Calculated properties

| formula | space group | case | method | remark | result |
|---|---|---|---|---|---|
| AlGa6AsSb6 | Imm2, #44 | substitutional Sn on the Sb site (site 3 of 3), 1 in 12 | HSE06 | - | ΔE_sub 1.17 eV |
| Ga6InP5As2 | R3m, #160 | neutral P vacancy defect (site 1 of 5), 42-atom cell | r2SCAN | - | average outward movement of the atoms coordinating the defect site -0.127 Å; max. displacement of host atoms 0.532 Å |
| ordered Mg0.4Cd0.4Zn0.2Te | I-4m2, #119 | - | r²SCAN-L | doubtful: it includes the strain energy of another functional's geometry | formation energy -0.71 eV per atom |
| NiMg2Si | P6_3/mmc, #194 | (10-10) face, 10.6 Å film | r2SCAN | - | work function Φ 3.47 eV |
| HgMnC4N4S4 | I-4, #82 | - | PBEsol | - | largest on-site spin moment 3.852 μ_B |
| Ni3Si | I4/mmm, #139 | (100) face, 7.0 Å film | PBEsol | - | surface energy γ 2.46 J/m² |
| NiHf3Ge2 | Pnma, #62 | (100) face, 10.6 Å film | r2SCAN | - | work function Φ 4.26 eV |
| stannite SnZnCu2Se4 | - | substitutional Mn on the Cu site, 1 in 8 | LDA | doubtful: it includes the strain energy of another functional's geometry | ΔE_sub 0.53 eV |
| PtRhTiMg | P-42m, #111 | - | HSE06 | - | computed band gap 0.00 eV |
| PtSnTiSe6 | P312, #149 | atomically thin sheet, 1 layer | HSE06 | - | computed min. direct gap 1.369 eV |
| AlScO3 perovskite | Pnma, #62 | substitutional Mn on the Al site, 1 in 8 | PBEsol+SOC | - | total magnetization of the cell 3.998 μ_B; largest on-site spin moment 3.494 μ_B; largest orbital moment magnitude on any atom 0.005 μ_B |
| VMg4O5 | I4/m, #87 | (001) face, 8.5 Å film | optB88-vdW | not the ground state | E_vac − E_CBM 1.55 eV |